At the RPBE//rev-vdW-DF2 level, the reaction ZrCp2Cl2* + H* → ZrCp2Cl* + HCl* on Si-terminated ZrSi2(021) (axes c < a < b) (remark: a lower path, on which other bonds change too, may exist; the barrier may be far too high, as the path may not begin at the reactant's lowest pose) shows an E_act vs. separately adsorbed reactants of 1.68 eV.

According to r²SCAN+rVV10//rev-vdW-DF2, the reaction Co(EtCp)2* + H* → Co(EtCp)* + EtCpH* on Co(0001) (EtCpH: 1-ethylcyclopentadiene) (remark: the same calculation in rev-vdW-DF2 missed its lab check; its magnetic state may differ from rev-vdW-DF2's; the path may rise further; an H atom lies under the surface at this top, so a lower path may exist; only an estimate, as no saddle converged) has an E_act vs. separately adsorbed reactants of 1.41 eV.

At the RPBE//rev-vdW-DF2 level, the reaction Rh(acac)(cod)* + O* → Rh(cyclo[CH2CH2CHCHCH2CHCHCH])(acac)* + OH* on Rh(211) (acac: acetylacetonate, cod: 1,5-cyclooctadiene) (remark: the barrier may be far too high, as the path may not begin at the reactant's lowest pose) shows an E_act vs. separately adsorbed reactants of 1.79 eV.

At the optB88-vdW//rev-vdW-DF2 level, the reaction Cu(iPr-amd)* + H* → Cu* + HiPr-amd* on Al/Cu-terminated θ-CuAl2(101) (HiPr-amd: N,N'-diisopropylacetamidine, iPr-amd: N,N'-diisopropylacetamidinate) (remark: the same calculation in rev-vdW-DF2 missed its lab check) shows an E_act vs. separately adsorbed reactants of 1.45 eV.